{"formula": "amorphous indium gallium zinc oxide with an atomic ratio of In:Ga:Zn = 10:1:1", "case": "In atom (neighbours O at 2.03, 2.08, 2.10 and 2.12 Å; nearest metal In at 3.22 Å; 2.25 Å from the defect) at an O vacancy (charge +2; the missing O was bonded to 4 In; nearest metals In at 2.2 Å, In at 2.4 Å, In at 2.7 Å, In at 2.8 Å and In at 3.5 Å)", "xc": "LAK on r²SCAN geometries", "remark": "such values missed their lab check, which had only other elements; a learned potential made the glass", "¹¹⁵In NMR quadrupolar coupling parameter C_Q [MHz]": 413, "asymmetry parameter η of the electric field gradient tensor": 0.74}
{"formula": "amorphous indium gallium zinc oxide with an atomic ratio of In:Ga:Zn = 2:3:1", "case": "In atom (bonded to 5 O; 2.50 Å from the defect) at an O vacancy with one H 6.0 Å away (charge -1; as H on metal; the missing O was bonded to 1 In and 2 Ga; the metals nearest to the vacant site are In at 2.0 Å, Zn at 2.3 Å, Ga at 2.5 Å, Ga at 3.0 Å and In at 3.1 Å)", "xc": "HSE06 on r²SCAN geometries", "remark": "such values missed their lab check, which had only other elements; a learned potential made the glass; it may ionize in a larger cell; metals trap two of the electrons, and in HSE06 such forms are almost never as stable as charge +1", "¹¹⁵In NMR quadrupolar coupling parameter C_Q [MHz]": 146}
{"formula": "amorphous In-Ga mixed oxide with a molar In-to-Ga ratio of 2:1", "case": "In atom (bonded to 6 O at 2.11 to 2.52 Å), non-defective cell, melt-quench realization 6", "xc": "r²SCAN", "remark": "such values missed their lab check, which had only other elements; a learned potential made the glass", "¹¹⁵In NMR quadrupolar coupling parameter C_Q [MHz]": 201, "asymmetry parameter η of the electric field gradient tensor": 0.49}
{"formula": "amorphous In-Zn mixed oxide with a molar In-to-Zn ratio of 5:1", "case": "In atom (neighbours O at 2.10, 2.16, 2.17, 2.19 and 2.63 Å; H at 1.77 Å; nearest metal Zn at 3.24 Å; 1.77 Å from the defect) at interstitial H (charge -1; as H on metal; nearest metals In at 1.8 Å, Zn at 1.9 Å, In at 2.8 Å, Zn at 2.9 Å and In at 2.9 Å)", "xc": "r²SCAN", "remark": "such values missed their lab check, which had only other elements; a learned potential made the glass; usually not the lowest form at this charge", "¹¹⁵In NMR quadrupolar coupling parameter C_Q [MHz]": -270, "asymmetry parameter η of the electric field gradient tensor": 0.68}
{"formula": "amorphous indium gallium zinc oxide with an atomic ratio of In:Ga:Zn = 3:1:1", "case": "In atom (bonded to 5 O at 2.05 to 2.34 Å), non-defective cell, melt-quench realization 5", "xc": "HSE06 on r²SCAN geometries", "remark": "such values missed their lab check, which had only other elements; a learned potential made the glass", "¹¹⁵In NMR quadrupolar coupling parameter C_Q [MHz]": 269}
{"formula": "amorphous In-Ga mixed oxide with a molar In-to-Ga ratio of 3:1", "case": "In atom (bonded to 6 O; to 7 O without the defect; 2.58 Å from the defect) at interstitial H (charge +1; as a hydroxyl; nearest metals Ga at 2.5 Å, In at 2.5 Å, In at 2.6 Å, In at 2.6 Å and In at 3.1 Å)", "xc": "r²SCAN", "remark": "such values missed their lab check, which had only other elements; a learned potential made the glass", "¹¹⁵In NMR quadrupolar coupling parameter C_Q [MHz]": 174, "asymmetry parameter η of the electric field gradient tensor": 0.04}
{"formula": "amorphous indium gallium zinc oxide with an atomic ratio of In:Ga:Zn = 4:1:1", "case": "In atom (bonded to 5 O; 3.99 Å from the defect) at an O vacancy (charge 0; the missing O was bonded to 4 In; nearest metals In at 1.9 Å, In at 2.2 Å, In at 2.3 Å, In at 2.7 Å and In at 3.9 Å)", "xc": "r²SCAN", "remark": "such values missed their lab check, which had only other elements; a learned potential made the glass", "¹¹⁵In NMR quadrupolar coupling parameter C_Q [MHz]": 249, "asymmetry parameter η of the electric field gradient tensor": 0.06}
{"formula": "amorphous In-Zn mixed oxide with a molar In-to-Zn ratio of 2:1", "case": "In atom (with a share of the trapped electrons; neighbours O at 2.08, 2.10, 2.17 and 2.27 Å; nearest metal In at 2.77 Å; 3.09 Å from the defect) at interstitial H (charge -1; as a hydroxyl; nearest metals Zn at 2.4 Å, Zn at 2.5 Å, In at 2.7 Å, In at 2.8 Å and In at 3.0 Å)", "xc": "LAK on r²SCAN geometries", "remark": "such values missed their lab check, which had only other elements; a learned potential made the glass; metals trap two of the electrons, and in HSE06 such forms are almost never as stable as charge +1; includes a lasting rearrangement of the glass", "¹¹⁵In NMR quadrupolar coupling parameter C_Q [MHz]": 144, "asymmetry parameter η of the electric field gradient tensor": 0.14}
{"formula": "amorphous indium gallium zinc oxide with an atomic ratio of In:Ga:Zn = 2:1:1", "case": "In atom (bonded to 6 O; to 5 O without the defect; 3.33 Å from the defect) at an O vacancy with one H 3.1 Å away (charge -1; as H on metal; the missing O was bonded to 1 Ga and 2 Zn; the metals nearest to the vacant site are Zn at 1.6 Å, Ga at 1.6 Å, Zn at 2.2 Å, Zn at 2.6 Å and In at 3.3 Å)", "xc": "HSE06 on r²SCAN geometries", "remark": "such values missed their lab check, which had only other elements; a learned potential made the glass; the structure isn't a minimum in HSE06; it may ionize in a larger cell; metals trap two of the electrons, and in HSE06 such forms are almost never as stable as charge +1; the sign means little, as η is near 1", "¹¹⁵In NMR quadrupolar coupling parameter C_Q [MHz]": -178}
{"formula": "amorphous indium gallium zinc oxide with an atomic ratio of In:Ga:Zn = 3:1:2", "case": "In atom (bonded to 5 O; 3.87 Å from the defect) at interstitial H (charge +1; as a hydroxyl; nearest metals Zn at 2.4 Å, In at 2.5 Å, Zn at 2.7 Å, In at 2.8 Å and Ga at 2.8 Å)", "xc": "LAK on r²SCAN geometries", "remark": "such values missed their lab check, which had only other elements; a learned potential made the glass", "¹¹⁵In NMR quadrupolar coupling parameter C_Q [MHz]": -122}
{"formula": "amorphous In-Ga oxide (In:Ga = 1:2)", "case": "In atom (bonded to 6 O; 3.96 Å from the defect) at interstitial H (charge -1; as H on metal; nearest metals Ga at 1.7 Å, In at 1.9 Å, Ga at 3.0 Å, Ga at 3.3 Å and In at 3.3 Å)", "xc": "r²SCAN", "remark": "such values missed their lab check, which had only other elements; a learned potential made the glass; usually not the lowest form at this charge", "¹¹⁵In NMR quadrupolar coupling parameter C_Q [MHz]": -184, "asymmetry parameter η of the electric field gradient tensor": 0.66}
{"formula": "amorphous In2O3", "case": "In atom (bonded to 6 O; 3.37 Å from the defect) at an O vacancy (charge +2; the missing O was bonded to 3 In; nearest metals In at 2.2 Å, In at 2.4 Å, In at 2.6 Å, In at 3.0 Å and In at 3.4 Å)", "xc": "LAK on r²SCAN geometries", "remark": "such values missed their lab check, which had only other elements; a learned potential made the glass", "¹¹⁵In NMR quadrupolar coupling parameter C_Q [MHz]": 148}
{"formula": "amorphous In-Ga-Zn oxide (In:Ga:Zn = 3:2:1)", "case": "In atom (bonded to 6 O; 3.31 Å from the defect) at an O vacancy (charge 0; the missing O was bonded to 1 In, 1 Ga and 1 Zn; nearest metals In at 1.8 Å, Ga at 2.5 Å, Zn at 2.6 Å, Zn at 2.7 Å and In at 3.3 Å)", "xc": "r²SCAN", "remark": "such values missed their lab check, which had only other elements; a learned potential made the glass; it may ionize in a larger cell; the sign means little, as η is near 1", "¹¹⁵In NMR quadrupolar coupling parameter C_Q [MHz]": 179, "asymmetry parameter η of the electric field gradient tensor": 0.93}
{"formula": "amorphous InGaZnO4 generated with a cooling rate of 3 K/ps", "case": "In atom (bonded to 6 O at 2.12 to 2.24 Å), non-defective cell, melt-quench realization 6", "xc": "HSE06 on r²SCAN geometries", "remark": "such values missed their lab check, which had only other elements; a learned potential made the glass; the sign means little, as η is near 1", "¹¹⁵In NMR quadrupolar coupling parameter C_Q [MHz]": 92}
{"formula": "amorphous In-Zn mixed oxide with a molar In-to-Zn ratio of 1:2", "case": "In atom (bonded to 5 O at 2.09 to 2.19 Å), non-defective cell, melt-quench realization 4", "xc": "HSE06 on r²SCAN geometries", "remark": "such values missed their lab check, which had only other elements; a learned potential made the glass", "¹¹⁵In NMR quadrupolar coupling parameter C_Q [MHz]": 315}
{"formula": "amorphous indium gallium zinc oxide with an atomic ratio of In:Ga:Zn = 2:1:2", "case": "In atom (with a share of the trapped electrons; neighbours O at 2.06, 2.22, 2.22 and 2.25 Å; nearest metal In at 2.84 Å; 2.06 Å from the defect) at an O vacancy with one H 2.9 Å away (charge -1; as H on metal; the missing O was bonded to 2 Ga and 1 Zn; the metals nearest to the vacant site are In at 2.1 Å, In at 2.1 Å, Zn at 2.2 Å, Zn at 3.3 Å and Ga at 3.4 Å)", "xc": "HSE06 on r²SCAN geometries", "remark": "such values missed their lab check, which had only other elements; a learned potential made the glass; it may ionize in a larger cell; metals trap two of the electrons, and in HSE06 such forms are almost never as stable as charge +1; includes a lasting rearrangement of the glass", "¹¹⁵In NMR quadrupolar coupling parameter C_Q [MHz]": -209, "asymmetry parameter η of the electric field gradient tensor": 0.37}